Simulation summary

Crystal & Symmetry & Case & Method & Remark & Result \\
\hline
CuPt-ordered GaInP$_{2}$ & - & neutral phosphorus vacancy (V$_{\mathrm{P}}$) (next to 1 Ga and 3 In), relative to the pure elements, supercell of 28 atoms & LAK & doubtful: it includes the strain energy of another functional's geometry & defect formation enthalpy ΔH$_{f}$ 2.50 eV \\
TaZrC$_{2}$ (1 1 0) surface & No. 123 & d$_{slab}$ = 4.6 Å & PW91 & - & density of electronic states g(E) within roughly 0.2 eV on either side of the Fermi level 0.313 states/eV per atom \\
GaScN$_{2}$ (11$\bar{2}$0) surface & No. 156 & d$_{slab}$ = 8.5 Å & DFT (LDA) & - & electron affinity 2.93 eV \\
PdNiGe & Pmn21 & - & DFT (r2SCAN) & doubtful: it includes the strain energy of another functional's geometry & formation enthalpy -0.31 eV atom⁻¹ \\
SnGeTe$_{2}$Se$_{2}$ & - & two-dimensional crystal & PBE+SOC & - & density of electronic states g(E) within roughly 0.4 eV on either side of the Fermi level 0.453 states/eV per atom \\
MoWTe$_{4}$ & No. 12 & two-dimensional crystal, 2 monolayers & HSE06@PBE & - & electron affinity 3.39 eV \\
Ti$_{4}$SSe$_{7}$ & No. 6 & arsenic substituting for selenium (As$_{\mathrm{Se}}$) (site 7 of 7), sublattice concentration 1/28 & PBE+D3(BJ) & - & cell length a 5.980 angstrom; lattice parameter b 3.450 angstrom; lattice constant c 12.17 angstrom; ⟨d$_{NN}$⟩ (dopant site, 3-fold coordination) 2.533 angstrom; ΔV/V (per-atom volumes) 0.622 % \\
Chevrel-phase TlMo$_{6}$Se$_{8}$ & - & - & DFT-PBEsol & - & cell length a 9.475 angstrom; lattice constant c 12.11 angstrom \\
rock-salt HfN & - & - & DFT-PBEsol & - & density of electronic states g(E) within roughly 0.2 eV on either side of the Fermi level 0.303 states/eV per atom; mean Fermi velocity ⟨v$_{F}$⟩ 10.95 10⁵ m/s \\
MnP-type SnPd (0 1 0) surface & - & d$_{slab}$ = 7.9 Å & DFT (LDA) & doubtful: it includes the strain energy of another functional's geometry & surface energy γ 1.32 J/m² \\
Ti$_{2}$HfN$_{3}$ (0 1 0) surface & No. 15 & d$_{slab}$ = 4.6 Å & PET-OMat-S (machine-learned potential) & - & surface energy γ 2.63 J/m² \\
CoFe$_{2}$Mn (0 1 0) surface & No. 65 & d$_{slab}$ = 3.9 Å & DFT-PBEsol & doubtful & net magnetic moment μ 1.60 μB/atom \\
Al$_{4}$Ba & No. 139 & - & MACE-MPA-0 (machine-learned potential) & - & average volume per atom 23.7 Å³ per atom \\
Pb$_{2}$Cs$_{2}$Br$_{3}$Cl$_{3}$ & No. 69 & - & DFT (LDA) & - & directionally averaged hole effective mass (harmonic mean) 0.148 m0 \\
Mn$_{4}$S$_{5}$O$_{3}$ & No. 6 & - & DFT-PBE & not the ground state & density of electronic states g(E) within roughly 0.4 eV on either side of the Fermi level 0.349 states/eV per atom; spin polarization near E$_{F}$ -3.04 %; maximum spin magnetic moment on a single atom 2.838 μB \\
NbScY$_{2}$O$_{7}$ (0 1 0) surface & No. 8 & d$_{slab}$ = 14.4 Å & DFT-PBE & - & computed lowest direct bandgap 3.758 eV \\